rhombohedral NaIn(CO3)2 (space group #148)
functional: r²SCAN shifted to the HSE06 gap
ordinary index no at 589 nm (E ⊥ c): 1.74
refractive index for 589 nm light polarised parallel to the c-axis: 1.53

LiCuCO3 (space group Ibca)
functional: r²SCAN shifted to the HSE06 gap
RI at 589 nm (along a): 1.93
index of refraction along b at a wavelength of 589 nm: 1.94
refractive index for 589 nm light polarised parallel to the c-axis: 1.84

rhombohedral FeCr(PO4)2 (space group #146)
functional: r²SCAN+U shifted to the HSE06 gap
ordinary index no at 589 nm (E ⊥ c): 1.85
refractive index for 589 nm light polarised parallel to the c-axis: 1.88

BaLa7Mg5Nb3O24 (space group Cm)
functional: r²SCAN shifted to the HSE06 gap
n(589 nm) at 43° from c: 2.12
index of refraction along b at a wavelength of 589 nm: 2.13
n (λ = 589 nm, E at 32° to a): 2.17

trigonal Rb3Ag(SeO4)2 (space group #164)
functional: r²SCAN shifted to the HSE06 gap
ordinary index no at 589 nm (E ⊥ c): 1.71
refractive index for 589 nm light polarised parallel to the c-axis: 1.73

Ca5N2Se2 (space group C2/m)
functional: r²SCAN shifted to the HSE06 gap
index of refraction along b at a wavelength of 589 nm: 2.49
RI at 589 nm (along a): 2.51
RI (λ = 589 nm, ⊥ ab plane): 2.55

monoclinic Ba2CaCuGa2F14 (space group #15)
functional: r²SCAN shifted to the HSE06 gap
n (λ = 589 nm, E at 25° to a): 1.47
index of refraction along b at a wavelength of 589 nm: 1.47
n(589 nm) at 27° from c: 1.48

monoclinic RbPb2BiCl8 (space group #10)
functional: r²SCAN+rVV10 shifted to the HSE06 gap
n(589 nm) at 30° from c: 1.99
index of refraction along b at a wavelength of 589 nm: 2.04
n (λ = 589 nm, E at 31° to a): 2.07

monoclinic AgCdAlTe3 (space group #8)
functional: r²SCAN+rVV10 shifted to the HSE06 gap
index of refraction along b at a wavelength of 589 nm: 2.86
n (λ = 589 nm, E at 15° to a): 3.11
n(589 nm) at 11° from c: 3.16

monoclinic CrTiF6 (space group #12)
functional: r²SCAN+U shifted to the HSE06 gap
refractive index for 589 nm light polarised parallel to the c-axis: 1.63
index of refraction along b at a wavelength of 589 nm: 1.65
refractive index at 589 nm normal to the bc plane: 1.74

monoclinic CoZrBr6 (space group #15)
functional: r²SCAN+U+rVV10 shifted to the HSE06 gap
refractive index for 589 nm light polarised parallel to the c-axis: 2.14
index of refraction along b at a wavelength of 589 nm: 2.20
RI at 589 nm (along a): 2.21

Zr2Pt2GaSb (space group I-42d)
functional: r²SCAN shifted to the HSE06 gap
ordinary index no at 589 nm (E ⊥ c): 5.17
refractive index for 589 nm light polarised parallel to the c-axis: 5.29

trigonal NaLiHfF6 (space group #163)
functional: r²SCAN shifted to the HSE06 gap
ordinary index no at 589 nm (E ⊥ c): 1.45
refractive index for 589 nm light polarised parallel to the c-axis: 1.43

orthorhombic Ba2CeZnS5 (space group #36)
functional: r²SCAN+rVV10 shifted to the HSE06 gap
RI at 589 nm (along a): 2.62
index of refraction along b at a wavelength of 589 nm: 2.65
refractive index for 589 nm light polarised parallel to the c-axis: 2.45

triclinic C16H13IN2O (space group #2)
functional: r²SCAN+rVV10 shifted to the HSE06 gap
refractive index n for 589 nm light polarised almost normal to the a–b plane: 1.75
n (λ = 589 nm, E at 38° to a): 1.84
refractive index at 589 nm in a direction 42° from the b axis: 2.04

triclinic C12H10CuN2O8 (space group #2)
functional: r²SCAN+rVV10 shifted to the HSE06 gap
n (λ = 589 nm, E at 48° to a): 1.52
n(589 nm) at 44° from c: 2.06
refractive index at 589 nm in a direction 42° from the b axis: 2.34

monoclinic C16H14N4S2 (space group #7)
functional: r²SCAN+rVV10 shifted to the HSE06 gap
index of refraction along b at a wavelength of 589 nm: 1.79
RI (λ = 589 nm, ⊥ ab plane): 1.92
RI at 589 nm (along a): 1.95

tetragonal NaLa5S8 (space group #82)
functional: r²SCAN shifted to the HSE06 gap
ordinary index no at 589 nm (E ⊥ c): 2.73
refractive index for 589 nm light polarised parallel to the c-axis: 2.76

SrCeCuSe2S (space group Cmcm)
functional: r²SCAN+rVV10 shifted to the HSE06 gap
RI at 589 nm (along a): 2.50
index of refraction along b at a wavelength of 589 nm: 2.42
refractive index for 589 nm light polarised parallel to the c-axis: 2.50

RbAgScBr5 (space group C2/c)
functional: r²SCAN+rVV10 shifted to the HSE06 gap
n (λ = 589 nm, E at 30° to a): 1.93
n(589 nm) at 47° from c: 1.98
index of refraction along b at a wavelength of 589 nm: 1.99

orthorhombic FrHgCmSe3 (space group #63)
functional: r²SCAN+rVV10 shifted to the HSE06 gap
RI at 589 nm (along a): 2.74
index of refraction along b at a wavelength of 589 nm: 2.55
refractive index for 589 nm light polarised parallel to the c-axis: 2.83

RbNa2CuO2 (space group I4mm)
functional: r²SCAN shifted to the HSE06 gap
ordinary index no at 589 nm (E ⊥ c): 1.79
refractive index for 589 nm light polarised parallel to the c-axis: 1.83

trigonal CsPbBiI6 (space group #149)
functional: r²SCAN shifted to the HSE06 gap with spin–orbit coupling
ordinary index no at 589 nm (E ⊥ c): 2.67
refractive index for 589 nm light polarised parallel to the c-axis: 2.55

monoclinic RaLaF5 (space group #15)
functional: r²SCAN shifted to the HSE06 gap
n (λ = 589 nm, E at 36° to a): 1.56
n(589 nm) at 38° from c: 1.57
index of refraction along b at a wavelength of 589 nm: 1.58